Computed values

Compound, Space group, System, Functional, Remark, Result
a-InGaZnO₄ at a low density of 5.53 g/cm³, -, "O atom (bonded to 1 In, 1 Ga and 1 Zn; 3.94 Å from the defect) at interstitial H (charge -1; as a hydroxyl; nearest metals Ga at 2.3 Å, Zn at 2.6 Å, In at 2.8 Å, In at 2.8 Å and Zn at 2.9 Å)", LAK on r2SCAN geometries, "such values missed their lab check; a learned potential made the glass; it may ionize in a larger cell; metals trap two of the electrons, and in HSE06 such forms are almost never as stable as charge +1; includes a lasting rearrangement of the glass", ¹⁷O QCC (C_Q) 3.54 MHz
"cyclohexene adsorbed on hydroxylated α-Al2O3(0001), with 15.3 bridging OH per nm²", -, "intact molecule, surface coverage 0.73 nm^-2", rev-vdW-DF2//r2SCAN+rVV10, not checked against measurements, "electronic adsorption energy ΔE_ads, exothermic negative -0.51 eV"
Ag, Fm-3m, "Ru migration by the vacancy mechanism, path: the lowest for long-range travel, on Ag's site, paired with a vacancy of Ag", r2SCAN, -, E_m 1.06 eV
amorphous Ga-Zn-O with Ga:Zn = 1:1, -, "O atom (bonded to 1 Ga and 2 Zn at 1.80 to 1.93 Å) (the higher in coupling of 2 such), undefected host, quenched structure no. 1", r2SCAN with semicore states, such values missed their lab check; a learned potential made the glass, ¹⁷O QCC (C_Q) 5.74 MHz
gaseous NiBr, -, name: nickel monobromide, ωB97M-V//ωB97X-D3(BJ), "not checked against measurements; the double hybrid and the other functionals disagree; a ground state's spin is unsure; not a one-electron transition, so may not be a spectrum's first strong band", vertical detachment energy of the anion 1.57 eV
AlN(0001) with 3/4 ML of F (1 ML = one per top-layer Al atom), -, "surface Al atom (bonded to 3 N, and to Cl of the adsorbate; 1.8 Å below the adsorbate-free surface's top heavy atom) beside reacted AlCl3 (split into AlCl2 (on Al and F) and Cl (on Al)), areal coverage of 1.00 per square nanometer", r2SCAN+rVV10, the slab has an unscreened polarization field; other products may be lower, Al-N bond length (min) 1.86 Å; longest Al–N bond 1.89 Å; substrate–adsorbate bond distance d(Al–Cl) 2.30 Å
amorphous In-Ga-Zn oxide (In:Ga:Zn = 1:2:1), -, "O atom (bonded to 1 In and 3 Ga at 1.84 to 2.39 Å), defect-free, quenched sample 3", HSE06 on r2SCAN geometries, such values missed their lab check; a learned potential made the glass, ¹⁷O QCC (C_Q) 3.12 MHz
"O_i defect in amorphous In-Zn oxide, cation ratio In:Zn = 2:1", -, "at a site where it rests at charge 0 as a peroxide ion, with O bonded to In at 2.07 Å, In at 2.37 Å, and O bonded to Zn at 2.02 Å, In at 2.26 Å, In at 2.28 Å, Fermi level at the conduction band minimum, against ½O2", HSE06 (relaxed in HSE06), "a learned potential made the glass; not checked against measurements, and a related check on crystals missed; one site in one model; includes a lasting rearrangement of the glass", "defect formation energy, q = -1 0.40 eV; defect formation energy, q = -2 -0.66 eV"
β-Si3N4(0001) with 6.0 NH2 and 6.0 NH per nm², -, "reaction N-SiH2(NEt2)* + NH3 → N-SiH2(NH2)* + HNEt2 (co-reactant's ligand exchange; following N-H* + SiH2(NEt2)2 → N-SiH2(NEt2)* + HNEt2; the grafted Si is bonded to one NH of the surface), 1.50 nm² cell", transition-state theory on rev-vdW-DF2//r2SCAN+rVV10, r2SCAN+rVV10 missed its lab check on barriers, "log10 of the rate in s⁻¹ per unoccupied site for gas-phase reactant at 1 Torr crossing the barrier at 100 °C -12.2; log10 of the rate in s⁻¹ per unoccupied site for gas-phase reactant at 1 Torr crossing the barrier at 200 °C -9.2; log10 of the rate in s⁻¹ per unoccupied site for gas-phase reactant at 1 Torr crossing the barrier at 300 °C -7.3; log10 of the rate in s⁻¹ per unoccupied site for gas-phase reactant at 1 Torr crossing the barrier at 400 °C -5.9; lg(k/s⁻¹), adsorbed state → TS, at 100 °C -4.3; lg(k/s⁻¹), adsorbed state → TS, at 200 °C -0.9"
"wurtzite AlN alloyed with Sc at 16.7% of cation sites, where Sc-containing and Sc-free basal cation planes alternate", -, "Al₄₀Sc₈N₄₈ cell at zero stress, most favorable ferroelectric switching path found without constraints in 48 formula units", r2SCAN+rVV10, -, V_TS per cation 22.33 Å^3; lattice parameter ratio c/a of the transition-state structure 1.595; calculated bandgap (at the transition state) 3.66 eV
"TiCl₄ on the 2×1 Ge(100) surface, each dimer half SH- and half H-terminated, with the SH ends all on one side of the row", -, "intact molecule, surface coverage 0.78 nm^-2", r2SCAN+rVV10, not checked against measurements, "electronic adsorption energy ΔE_ads, exothermic negative -0.49 eV"
gaseous MeNH2, -, name: methylamine, r2SCAN-D4//ωB97X-D3(BJ), this method's mean absolute error is over its lab check's limit, vertical ionisation energy (VIE) 9.43 eV
elementary step *Al(CH₃) + *H → *Al + *CH₄ over Mo(321), -, -, r2SCAN+rVV10//rev-vdW-DF2, "the same calculation in rev-vdW-DF2 missed its lab check; a lower path, on which other bonds change too, may exist", reaction barrier referenced to the separately adsorbed reactants 2.01 eV
otherwise Cl-covered Si(001)-2×1, -, "reaction GeH3Cl(g) → GeH3* + Cl* (dissociative adsorption) at the two atoms of one dimer (bare Si and bare Si), 2.36 nm² cell", r2SCAN+rVV10, so low a frequency is only rough, lower bound for the imaginary frequency ν‡ at the saddle point 158 cm^-1
the aqueous cleavage of the Si-Si bond of Si(SiH3)2(OH)-SiH3 (a cluster model of silicon) by water (helped by ethylenediamine), -, "3 further explicit waters, etchant at 1 mol/L, associative path", LC-ωPBE-D3(BJ)/SMD//B3LYP-D4, this method missed its lab check, Gibbs energy of activation at 25 °C taken as the largest increase from the reactants or any preceding minimum 47.1 kJ mol⁻¹; log10(k_Eyring/s⁻¹) per bond at 25 °C with 1 mol/L etchant 4.5
Pd2Al3, P-3m1, interstitial C, r2SCAN, not checked against measurements, "formation energy relative to the most stable C site in the extreme Pd-rich limit, where a native defect has zero formation energy 0.00 eV; formation energy relative to the most stable C site in the extreme Al-rich limit, where a native defect has zero formation energy 0.96 eV; relative formation energy of C (most stable site = 0) at chemical potentials midway between the two limits 0.43 eV"
isolated neutral K–Br diatomic system, -, "state: lowest found, energy reference: free atoms", scalar-relativistic PBE0, not checked against measurements, potential energy of interaction with the atoms 0.2 Å apart 12074.6 eV; potential energy of interaction with the atoms 0.25 Å apart 7371.4 eV; potential energy of interaction with the atoms 0.3 Å apart 4798.8 eV; potential energy of interaction with the atoms 0.35 Å apart 3309.7 eV; potential energy of interaction with the atoms 0.4 Å apart 2386.4 eV; potential energy of interaction with the atoms 0.45 Å apart 1725.6 eV
β-Ga₂O₃, -, "Ge–N defect pair (Ge_Ga–N_O), charge 0, on the Ga site with 4 O at 1.84 to 1.87 Å and the O site with 4 Ga at 1.87 to 2.07 Å, atom: N with 1 Ge at 1.79 Å and 3 Ga at 1.98 to 2.03 Å, part of the defect", HSE06 ΔSCF on r2SCAN geometries, such values missed their lab check, N 1s binding energy minus that of nitrogen substituting for oxygen in charge state -1 0.98 eV
O-terminated TiN(111) with 1 ML O on the sites of the next N layer and H on 1/3 of the O atoms, -, "HfCl4 adsorbed, 0.93 nm² periodic slab model", RPBE//r2SCAN+rVV10, not checked against measurements; includes a surface proton's move, "adsorption energy for molecular (undissociated) adsorption, negative if favorable 0.16 eV"
gas-phase reaction Sb(NEtMe)3 → Sb(NHMe)(NEtMe)2 + C2H4, -, -, ωB97M(2)//PBE0-D3(BJ), not checked against measurements, enthalpy of activation at 298 K (one step) 261.3 kJ mol⁻¹
gaseous MoO2Cl(OH2), -, name: aquachlorodioxomolybdenum, ωB97M-V//ωB97X-D3(BJ), not checked against measurements, IP_ad 7.88 eV
clean ruthenium (0001) surface, -, "reaction AlMe2(OiPr) → AlMe(OiPr)* + Me* (AlMe2(OiPr) = isopropoxodimethylaluminium) at a full inhibitor layer of (dimethylamino)trimethylsilane (bound by SiMe3(NMe2) → SiC5H14N* + ½ H2; 1.9 per nm²), less one molecule per cell,, 1.57 nm² periodic slab model", r2SCAN+rVV10, not checked against measurements; an unconfirmed saddle, apparent barrier (transition state vs. separated reactants) -2.56 eV
an adatom of Si on free-standing monolayer 2H-MoS2, -, -, rev-vdW-DF2, such values missed their lab check, transition level ε(2+/+) measured from the VBM 0.12 eV; transition level ε(2+/+) measured down from the CBM 1.61 eV; position of the +2/+1 defect transition level relative to E_vac -6.04 eV; transition level ε(+/0) measured from the VBM 0.93 eV; transition level ε(+/0) measured down from the CBM 0.80 eV; position of the +1/0 defect transition level relative to E_vac -5.23 eV
a free-standing (001) film of 2 cation layers cut from polar orthorhombic (Pca21) HfO2, -, "polar axis c, with 2 × (O replaced by 2 F) on each face per 26 Å² cell, faces named by its polarization as cut", HSE06 on r2SCAN+rVV10 geometries, "not checked against measurements; the film left that phase as it relaxed, and what it became depends on the search; the k-mesh can miss a band edge", IE (positive polar face) 8.65 eV; ionization potential (IP) of the negative polar face 8.65 eV; EA of the positively polarized surface 2.14 eV; electron affinity E_vac − E_C on the side with negative bound polarization charge 2.13 eV; calculated bandgap (counting any surface states) 6.51 eV
"2×1-reconstructed Si₀.₅Ge₀.₅(100) surface, one F per dimer atom", -, "etch step (*Ge)2GeF2 + HF(g) → (*Ge)GeF3 + *GeH (HF breaking the Ge-Ge back bond; once the site has reacted with 1 F2), in-plane supercell area: 1.22 nm2", ωB97M-V//r2SCAN+rVV10 with a CCSD(T) cluster correction, r2SCAN+rVV10 missed its lab check on barriers; one random arrangement of the alloy, intrinsic barrier from the adsorbed state 2.23 eV; energy of the transition state relative to the isolated reactants 1.72 eV; barrier height for the reverse reaction 1.72 eV
gaseous Zr(C8H16NO)4 (C8H16NO has SMILES CC(C)N=C([O-])C(C)(C)C), -, "from the crystal with space group Cc, 2 formula units per primitive cell", rev-vdW-DF2, -, dipole moment μ 0.01 D; lowest harmonic vibrational frequency 18 cm^-1; Zr-O bond length (avg.) 2.211 Å; Zr-N bond length (avg.) 2.315 Å
PdAl, #198, native Al interstitial, RPBE + dilute-defect thermodynamics, not checked against measurements, effective E_f of the defect in stoichiometric material at low T 3.53 eV
"free-standing ZrO₂ slab (parent phase: polar orthorhombic Pca21, orientation: (011), cation layers: 8)", -, "polar axis c, with 1 × (O²⁻ added on the positive face and O²⁻ taken off on the negative face) per 38 Å² cell", r2SCAN+rVV10, not checked against measurements; it may have no barrier to the lower form; only metastable, "relaxation of the metal-layer spacing d_7,8 compared with the bulk crystal (first layer on the positive side of the polarization) -4.7 %"
amorphous In-Zn-O with In:Zn = 1:3, -, hydroxyl's O at interstitial H (charge -1; with two electrons trapped on metals), r2SCAN, such values missed their lab check; a learned potential made the glass; most sites may ionize in a larger cell; some sites include a lasting rearrangement of the glass; most sites are probably less stable than at charge +1, "mean absolute nuclear quadrupole coupling constant C_Q of oxygen-17 across 16 sites 4.81 MHz; ¹⁷O NMR quadrupolar coupling magnitude abs(C_Q), lowest of 16 sites 1.89 MHz; maximum magnitude of the ¹⁷O quadrupolar coupling constant C_Q over 16 sites 6.78 MHz; variability (1 SD) in the magnitude of the ¹⁷O QCC (C_Q) across 16 sites 1.34 MHz; absolute value of C_Q(¹⁷O), averaged over the 8 sites with 1 In + 2 Zn coordination 4.71 MHz; size of the quadrupole coupling C_Q of ¹⁷O (mean over the 3 sites where it's bonded to 3 Zn) 4.48 MHz"
the gas-phase dissociative ionization e⁻ + Ir(SiH3)(CO)4 → Ir(SiH3)(CO)3 + CO⁺ + 2 e⁻, -, -, B2GP-PLYP-D3(BJ)//ωB97X-D3(BJ), not checked against measurements, "E_th (thermochemical, 0 K) 15.32 eV"
4H-SiC, -, "C-site Sr, Wyckoff site 2a, coordination number 4 with Si ligands, mean distance 1.89 Å, each chemical potential equal to the energy per atom of the pure element", r2SCAN with HSE06 band edges, not converged with the cell's size; an unsure finite-size correction; not checked against measurements, formation energy with the Fermi level at midgap 10.76 eV; preferred defect charge q with the electron chemical potential at mid-gap 3 e
an isolated pair of neutral V and Te atoms, -, "lowest electronic state found, relative to the separate atoms", scalar-relativistic ωB97M-V, not checked against measurements, potential energy of interaction with the atoms 1.3 Å apart 49.42 eV; potential energy of interaction with the atoms 1.4 Å apart 32.57 eV; potential energy of interaction with the atoms 1.5 Å apart 21.00 eV; potential energy of interaction with the atoms 1.6 Å apart 13.02 eV; potential energy of interaction with the atoms 1.8 Å apart 3.621 eV; potential energy of interaction with the atoms 2 Å apart -0.675 eV